Simulation summary

With r2SCAN+rVV10, we obtain for monoclinic Bi₂Ga₃Ba₂ [C2/m] a nearest-neighbour spacing d(Ga–Ga) of 2.55 Å, a dNN(Ga–Bi) of 2.85 Å and a dNN(Ba–Ga) of 3.49 Å. Calculations on hexagonal Al₃RuGd₂ [P6₃/mmc] with r2SCAN yield a nearest-neighbour spacing d(Al–Al) of 2.67 Å, a dNN(Ru–Al) of 2.69 Å and a dNN(Gd–Al) of 3.14 Å. With r2SCAN, we obtain for orthorhombic ScAcO₃ [Imma] a dNN(Sc–O) of 2.09 Å and a dNN(Ac–O) of 2.48 Å. With r2SCAN, we obtain for tetragonal ZnPt₃V₂ [P4/mmm] a dNN(V–Pt) of 2.69 Å and a dNN(Pt–Zn) of 2.70 Å. With r2SCAN, we obtain for orthorhombic Pt₂MoSi₃ [Pmc2₁] a dNN(Pt–Si) of 2.39 Å and a dNN(Mo–Si) of 2.53 Å. With r2SCAN, we obtain for orthorhombic Rh₃La₄Si [Pmm2] a dNN(Rh–Si) of 2.52 Å and a dNN(La–Rh) of 2.81 Å. With r2SCAN, we obtain for orthorhombic PbKIF₂ [Cmcm] a dNN(Pb–F) of 2.38 Å, a dNN(K–F) of 2.65 Å and a dNN(K–I) of 3.57 Å. Calculations on rhombohedral YbNaSe₂ [R3̄m] with r2SCAN yield a dNN(Yb–Se) of 2.84 Å and a dNN(Na–Se) of 3.02 Å. With r2SCAN, we obtain for orthorhombic Ga₉Co₂Y₃ [Immm] a nearest-neighbour spacing d(Ga–Ga) of 2.51 Å, a dNN(Co–Ga) of 2.53 Å, a dNN(Y–Co) of 2.93 Å and a dNN(Y–Ga) of 3.02 Å. Calculations on Pr5C2Cl9 [P-1] with r2SCAN yield a nearest-neighbour spacing d(C–C) of 1.44 Å, a dNN(Pr–C) of 2.33 Å and a dNN(Pr–Cl) of 2.84 Å. Calculations on Cs2CeNp2Se6 [C2/m] with r2SCAN+rVV10 yield a dNN(Ce–Se) of 2.90 Å, a dNN(Np–Se) of 2.91 Å and a dNN(Cs–Se) of 3.62 Å. Calculations on tetragonal RuNiYSi₂ [I4̄m2] with r2SCAN yield a dNN(Ni–Si) of 2.34 Å, a dNN(Ru–Si) of 2.34 Å and a dNN(Y–Si) of 3.06 Å. Calculations on rhombohedral ScY₃Tl₄S₈ [R3̄m] with r2SCAN+rVV10 yield a dNN(Sc–S) of 2.64 Å, a dNN(Y–S) of 2.73 Å and a dNN(Tl–S) of 3.18 Å. Calculations on C17H15N3 [P-1] with r2SCAN+rVV10 yield a dNN(C–H) of 1.08 Å, a dNN(C–N) of 1.16 Å and a nearest-neighbour spacing d(C–C) of 1.38 Å. With r2SCAN, we obtain for triclinic InPtPd₃ [P1̄] a nearest-neighbour spacing d(Pt–Pt) of 2.75 Å, a nearest-neighbour spacing d(Pd–Pd) of 2.77 Å and a dNN(Pd–In) of 2.79 Å. Calculations on cubic NbGaSr₂O₆ [Fm3̄m] with r2SCAN yield a dNN(Ga–O) of 1.97 Å, a dNN(Nb–O) of 1.98 Å and a dNN(Sr–O) of 2.79 Å. With r2SCAN, we obtain for cubic Bi₃Hf₄ [I4̄3d] a dNN(Hf–Bi) of 3.02 Å. Calculations on SrCa2 [Cmcm] with r2SCAN yield a nearest-neighbour spacing d(Ca–Ca) of 4.02 Å and a dNN(Sr–Ca) of 4.05 Å. Calculations on triclinic ordered Sr₂FeW₀.₅Mo₀.₅O₆ [P1̄] with r2SCAN+U yield a dNN(W–O) of 1.92 Å, a dNN(Fe–O) of 1.93 Å, a dNN(Mo–O) of 1.98 Å and a dNN(Sr–O) of 2.54 Å. Calculations on monoclinic OsCuTlCl₆ [C2] with r2SCAN+rVV10 yield a dNN(Os–Cl) of 2.32 Å, a dNN(Cu–Cl) of 2.34 Å and a dNN(Tl–Cl) of 3.10 Å. Calculations on orthorhombic ZnNi₁₂B₅ [Immm] with r2SCAN yield a nearest-neighbour spacing d(B–B) of 1.78 Å, a dNN(Ni–B) of 1.97 Å and a dNN(Ni–Zn) of 2.40 Å. Calculations on triclinic C₁₁H₈Cl₂N₂OS [P1̄] with r2SCAN+rVV10 yield a dNN(H–N) of 1.04 Å, a dNN(C–H) of 1.08 Å, a dNN(C–O) of 1.22 Å, a dNN(C–N) of 1.32 Å, a nearest-neighbour spacing d(C–C) of 1.36 Å and a dNN(C–S) of 1.72 Å. With r2SCAN, we obtain for HfRh4Zn3 [P4/mmm] a dNN(Rh–Zn) of 2.60 Å and a dNN(Hf–Rh) of 2.68 Å. With r2SCAN, we obtain for KCaAl2F9 [C2221] a dNN(Al–F) of 1.77 Å, a dNN(Ca–F) of 2.16 Å and a dNN(K–F) of 2.68 Å.